- tetragonal CoBa4O5 in P4/nmm, tetragonal: DFT-r2SCAN computed bandgap energy 0.42 eV